Simulation summary

CeNiSb2 (space group P4/nmm) was studied in DFT-HSE06, where its DOS within ~0.2 eV of EF equals 0.492 states/eV per atom.

the tetragonal IrPt (001) surface (space group I41/amd) (slab thickness = 7.8 Å) was studied in r2SCAN+SOC (remark: doubtful), where its DOS within ~0.2 eV of EF equals 1.184 states/eV per atom.

the tetragonal Hf3FeRh2 (110) surface (space group P4/mmm) (slab thickness = 8.8 Å) was studied in DFT (LDA) (remark: doubtful), where its DOS within ~0.2 eV of EF equals 0.588 states/eV per atom and its maximum atom-resolved spin moment equals 0.004 Bohr magnetons.

A thin (110)-oriented layer of Sr3MgIn2 (roughly 9 Å in thickness, outermost In sites occupied by Al) was studied in DFT-PBEsol (remark: doubtful), where its DOS within ~0.2 eV of EF equals 0.951 states/eV per atom.

The (101) surface of Ru2CoAl3 (space group P4/mmm) (5.6 Å film) was studied in HISS (remark: doubtful: the cells may be in different spin or electronic states, so their differences needn't come from the stated change), where its DOS within ~0.2 eV of EF equals 0.447 states/eV per atom.

the tetragonal Hf5RuRh4 (110) surface (space group P4/mmm) (slab thickness = 9.3 Å) was studied in DFT-r2SCAN, where its DOS within ~0.2 eV of EF equals 0.522 states/eV per atom.

Within rev-vdW-DF2, the tetragonal La2ZnIn (110) surface (space group P4/mmm) (slab thickness = 13.3 Å) is found to have a DOS within ~0.2 eV of EF of 1.025 states/eV per atom.

Within LDA (VWN), the (110) surface of NbRu2Fe (space group P4/mmm) (8.8 Å film) is found to have a DOS within ~0.2 eV of EF of 1.016 states/eV per atom, a DOS spin polarization near EF of -2.23 % and a maximum atom-resolved spin moment of 2.860 Bohr magnetons.

Within r2SCAN+SOC, monoclinic Rb2TcCl2I4 (space group C2/m) is found to have a DOS within ~0.2 eV of EF of 1.178 states/eV per atom.

Within HSE12, the hexagonal MnCu4In (10-10) surface (space group P63mc) (slab thickness = 12.7 Å) is found to have a DOS within ~0.2 eV of EF of 0.250 states/eV per atom and a DOS spin polarization near EF of 0.99 %.

tetragonal ScPtCu (space group I4mm) was studied in WC, where its DOS within ~0.2 eV of EF equals 0.534 states/eV per atom and its average electron speed at the Fermi level equals 4.306 10⁵ m/s.

The (001) surface of PtSbSe (space group P213) (12.7 Å film) was studied in DFT-r2SCAN, where its DOS within ~0.2 eV of EF equals 0.233 states/eV per atom.

Within DFT-PBEsol, a thin (11-20)-oriented layer of LaCrAs2 (roughly 8 angstroms thick, using the ordered phase's crystallographic axes, outermost lanthanum atoms replaced by yttrium) is found to have a DOS within ~0.2 eV of EF of 0.562 states/eV per atom, a DOS spin polarization near EF of 0.34 % and a maximum atom-resolved spin moment of 3.257 Bohr magnetons.

A thin (0001)-oriented layer of Pt2Cu (roughly 13 Å in thickness, outermost Pt sites occupied by Au) was studied in DFT-r2SCAN, where its DOS within ~0.2 eV of EF equals 0.431 states/eV per atom.

Within DFT (LDA), the (11-20) surface of Ba2Rh2Zn (space group R-3m) (8.9 Å film) is found to have a DOS within ~0.2 eV of EF of 0.723 states/eV per atom.

Within DFT-HSE06, the (0001) surface of Ag3In (space group P63/mmc) (9.5 Å film) is found to have a DOS within ~0.2 eV of EF of 0.303 states/eV per atom.

Within DFT-PBEsol, the hexagonal Nb4C2SiGe (11-20) surface (space group P-6m2) (slab thickness = 6.4 Å) (remark: doubtful) is found to have a DOS within ~0.2 eV of EF of 0.563 states/eV per atom.

the cubic MgHfZn2 (110) surface (space group Fm-3m) (slab thickness = 9.1 Å) was studied in r2SCAN+SOC (remark: doubtful), where its DOS within ~0.2 eV of EF equals 0.556 states/eV per atom.

A thin (110)-oriented layer of MnFe2PdNi2 (roughly 7 angstroms thick, using the ordered phase's crystallographic axes, outermost manganese atoms replaced by vanadium) was studied in DFT-PBEsol (remark: doubtful), where its DOS within ~0.2 eV of EF equals 0.979 states/eV per atom, its DOS spin polarization near EF equals -54.52 % and its maximum atom-resolved spin moment equals 3.011 Bohr magnetons.

the orthorhombic VMo2 (001) surface (space group Cmcm) (slab thickness = 13.0 Å) was studied in DFT-PBEsol, where its DOS within ~0.2 eV of EF equals 0.787 states/eV per atom.

the monoclinic Hf2CuGe (100) surface (space group P21/m) (slab thickness = 9.9 Å) was studied in DFT-PBEsol, where its DOS within ~0.2 eV of EF equals 0.578 states/eV per atom.

Within optB88-vdW, the cubic LiNi2Si (110) surface (space group Fm-3m) (slab thickness = 9.7 Å) is found to have a DOS within ~0.2 eV of EF of 0.544 states/eV per atom.

Within DFT-PBEsol, a thin (100)-oriented layer of Ba2Au5Ga (roughly 10 angstroms thick, using the ordered phase's crystallographic axes, outermost gold atoms replaced by copper) is found to have a DOS within ~0.2 eV of EF of 0.463 states/eV per atom.

Within r2SCAN+SOC, the tetragonal YCu2Si2 (100) surface (space group I4/mmm) (slab thickness = 7.9 Å) is found to have a DOS within ~0.2 eV of EF of 0.383 states/eV per atom.

Within DFT-HSE06, the monoclinic Ag4ZnIn2 (100) surface (space group C2/m) (slab thickness = 11.6 Å) (remark: doubtful) is found to have a DOS within ~0.2 eV of EF of 0.357 states/eV per atom.

the tetragonal CaAg4Zn2 (101) surface (space group I4/mmm) (slab thickness = 12.5 Å) was studied in DFT-r2SCAN, where its DOS within ~0.2 eV of EF equals 0.298 states/eV per atom.

Within vdW-DF3-opt1, monoclinic Y2Pt6Si (space group C2/m) is found to have a DOS within ~0.2 eV of EF of 0.387 states/eV per atom.

The (110) surface of InGaAs2 (space group Amm2) (8.7 Å film) was studied in DFT-PBEsol, where its DOS within ~0.2 eV of EF equals 0.293 states/eV per atom.

Within DFT (LDA), the (11-20) surface of Pt2Cu3Al2 (space group R3m) (5.5 Å film) is found to have a DOS within ~0.2 eV of EF of 0.398 states/eV per atom.

TiRh2Si (space group I4/mmm) was studied in DFT-PBEsol, where its DOS within ~0.2 eV of EF equals 0.482 states/eV per atom, its average electron speed at the Fermi level equals 2.803 10⁵ m/s, its shear modulus (VRH average) equals 62.80 GPa, its aggregate Young's modulus Y (VRH) equals 173.3 GPa, its C11 equals 284.5 GPa and its C12 equals 256.8 GPa.

Within DFT-HSE06, the trigonal LaSc2NO2 (11-20) surface (space group P-3m1) (slab thickness = 4.8 Å) is found to have a DOS within ~0.2 eV of EF of 0.275 states/eV per atom.

Within r2SCAN+D3(BJ)-ATM, the trigonal Cu2Al (10-10) surface (space group P-3m1) (slab thickness = 7.1 Å) (remark: doubtful: the cells may differ in a second way, such as a distortion that only some of them made, so their differences needn't come from the stated change) is found to have a DOS within ~0.2 eV of EF of 0.273 states/eV per atom.